Q: What does hybrid DFT (HSE06) give for AlInTe₂ in Cm (uniaxial strain ε = -1.5% along [100])?
A: The largest In–ligand distance in the first coordination shell is 4.291 Å and the strain averaged over the two transverse directions is 0.595 %.

Task: estimate the hybrid DFT (HSE06) result for NaRbFrSb in P3̄m1.
Answer: volume 46 Å^3/atom

Task: estimate the hybrid DFT (HSE06) result for PdNiK₄S₄ in C2/m.
Answer: computed bandgap energy 2.3 eV

Task: estimate the MACE-MPA-0+D3(BJ) (machine-learned potential) result for Al7P5As2 in I-4m2.
Answer: bulk modulus B0 99 GPa

Task: estimate the DFT (r2SCAN) result for Al₄Cu₂Rh in Cmmm ((001)-plane biaxial strain: -2%) (remark: doubtful).
Answer: energy difference ΔE with respect to the unstrained lattice 10.75 meV per atom

Task: estimate the rev-vdW-DF2 result for Zn₂Ni₄RhCoC₂ in I4/mmm (remark: doubtful: it includes the strain energy of another functional's geometry).
Answer: heat of formation -0.1 eV per atom

Task: estimate the hybrid DFT (HSE06) result for Hg₄PbZnS₂Se₄ in Cm.
Answer: volume 28 Å^3/atom

Task: estimate the DFT-PBEsol result for Co₃FeB₄ in Pm (uniaxial strain ε = -2.25% along [010]).
Answer: a-axis length 3.924 Å, cell length b 2.958 Å, c lattice constant 5.178 Å, mass density 7.621 g cm⁻³, mean distance to the closest neighbouring atom 1.944 Å and min. Fe–1NN distance 2.093 Å